crystal, symmetry, functional, result
lithium orthoantimonate, "C2/m, #12", r2SCAN, net magnetization 0.00 μB/atom
Al6CuLi, "Fm-3m, #225", r2SCAN, atomic volume 15.3 Å³ per atom
InPd4LiSi, "P4/mmm, #123", PBEsol, density 9.02 g/cm³; density of states at the Fermi level 0.23 per eV per atom
KScCr2O8, C2/m, r2SCAN, atomic volume 16.1 Å³ per atom